First-principles data

PET-MAD-S 1.6 (machine-learned potential) run on La2Au3AgAl4 [P-4m2], neutral Au-on-Al antisite (site 2 of 3), 30-atom cell, from the pure elements finished: E_form = 0.79 eV
HSE06 run on VW3N4 [Pmm2, no. 25], neutral C_i center, 32-atom cell, from the pure elements (remark: doubtful: it includes the strain energy of another functional's geometry) finished: E_form = 3.21 eV
r2SCAN+SOC run on CaAu10Cu2 [P-1, no. 2], neutral N_i center, 26-atom cell, from the pure elements (remark: doubtful: it includes the strain energy of another functional's geometry) finished: E_form = 2.32 eV
LDA run on Ca2Ga2Al5 [P4/mmm, no. 123], neutral v_Al center (12-fold site), 36-atom cell, from the pure elements finished: E_form = 0.53 eV
r2SCAN run on Ba2SrNBi [P4/mmm, no. 123], neutral Sr_Ba center, 30-atom cell, from the pure elements finished: E_form = -0.11 eV
LAK run on Hg6SeTe5 [P2, no. 3], neutral v_Te center (site 1 of 3), 24-atom cell, from the pure elements (remark: doubtful: it includes the strain energy of another functional's geometry) finished: E_form = 0.60 eV
r2SCAN run on La2RuPd [Fm-3m], neutral Ru-on-La antisite, 32-atom cell, from the pure elements (remark: doubtful) finished: E_form = 2.44 eV
PET-MAD-S 1.6 (machine-learned potential) run on TaIrAl [P-62m, no. 189], neutral Ir_Al center, 27-atom cell, from the pure elements finished: E_form = -0.20 eV
PBEsol run on cubic RuSe2, neutral v_Ru center, 24-atom cell, Se-rich finished: E_form = 1.21 eV
PBEsol run on ZrTiAs2Te2 [Imm2, no. 44], neutral Te_Ti center, 30-atom cell, from the pure elements finished: E_form = 4.31 eV
LDA run on Ni2AuZn [P4/mmm], neutral Zn-on-Au antisite, 32-atom cell, from the pure elements (remark: doubtful: it includes the strain energy of another functional's geometry) finished: E_form = -0.46 eV
BLYP run on TaCu3 [P4/mmm, no. 123], neutral v_Cu center (13-fold site), 32-atom cell, Cu-rich (remark: doubtful: it includes the strain energy of another functional's geometry) finished: E_form = 0.70 eV
SG4 run on MgHfPtZn [F-43m, no. 216], neutral N_i center, 32-atom cell, from the pure elements (remark: doubtful: it includes the strain energy of another functional's geometry) finished: E_form = -0.66 eV
HSE06 run on Nb2V5Mo5 [C2/m, no. 12], neutral Mo_Nb center, 36-atom cell, from the pure elements (remark: doubtful: it includes the strain energy of another functional's geometry) finished: E_form = -0.20 eV
MACE-MPA-0 (machine-learned potential) run on TiAgCuAl [P4mm, no. 99], neutral Al_Ag center, 32-atom cell, from the pure elements finished: E_form = -0.62 eV
MS-B86bl run on NbVGe2Sb2 [P4mm], neutral V-on-Nb antisite, 24-atom cell, from the pure elements (remark: doubtful: it includes the strain energy of another functional's geometry) finished: E_form = 0.63 eV
r2SCAN+SOC run on La4GePTe2 [P2/m, no. 10], neutral Te_Ge center, 32-atom cell, from the pure elements (remark: doubtful: it includes the strain energy of another functional's geometry) finished: E_form = -1.36 eV
PBEsol run on TaMoCuAl8 [Cm, no. 8], neutral v_Al center (next to 8 Al, 1 Mo and 3 Ta), 33-atom cell, from the pure elements finished: E_form = 2.28 eV
PBEsol run on SrHfP2O8 [C2/m, no. 12], neutral O_i center, 36-atom cell, from the pure elements finished: E_form = 1.65 eV
r2SCAN run on Zr5Sn3N [P63/mcm, no. 193], neutral v_Zr center (8-fold site), 36-atom cell, from the pure elements finished: E_form = 1.90 eV
r2SCAN run on GdCo2Si2 [I4/mmm, no. 139], neutral Co_Si center, 40-atom cell, from the pure elements (remark: doubtful) finished: E_form = 2.67 eV
PBEsol run on TaNb5P6 [C2, no. 5], neutral H_i center, 36-atom cell, from the pure elements finished: E_form = -0.28 eV
LDA run on SnSi3 [P-4m2, no. 115], neutral v_Si center (next to 2 Si and 2 Sn), 32-atom cell, Si-rich finished: E_form = 1.88 eV
PBEsol run on TaTi5O12 [C2/m, no. 12], neutral v_Ti center (site 3 of 3), 36-atom cell, from the pure elements finished: E_form = 9.46 eV
PBEsol run on RhPt5In2 [Pbam], neutral Pt vacancy (site 3 of 3), 32-atom cell, from the pure elements finished: E_form = 1.38 eV
r2SCAN+D3(BJ)-ATM run on Nb12MoAl3 [Pmmm, no. 47], neutral v_Al center (site 1 of 2), 32-atom cell, from the pure elements finished: E_form = 4.45 eV
HSE06 run on RbKAuP [Ama2, no. 40], neutral H_i center, 32-atom cell, from the pure elements (remark: doubtful: it includes the strain energy of another functional's geometry) finished: E_form = 1.12 eV
r2SCAN+rVV10 run on Rb2Mn3Se4 [Ibam], neutral Mn interstitial, 36-atom cell, from the pure elements (remark: not the ground state; doubtful: it includes the strain energy of another functional's geometry) finished: E_form = 1.17 eV
PBEsol run on CsCdTlCl6 [P312, no. 149], neutral v_Cl center, 27-atom cell, from the pure elements finished: E_form = 1.62 eV
PBEsol run on NbSe2I2, neutral v_Nb center in a sheet, 30-atom cell, from the pure elements finished: E_form = 4.27 eV
r2SCAN run on Mg2ZrRh [P4mm], neutral Mg vacancy (13-fold site), 32-atom cell, from the pure elements finished: E_form = 1.78 eV
PBEsol run on ScAlN2 [P2/m, no. 10], neutral v_Sc center (site 2 of 3), 32-atom cell, from the pure elements (remark: doubtful) finished: E_form = 9.29 eV